PET-OMat-S (machine-learned potential) gives LiMgAg2 in #123 (remark: doubtful: the cell and its end members may not have kept one structure) a ΔH_mix relative to MgAg (Pm-3m) and LiAg (Pm-3m) of -3.873 meV/atom.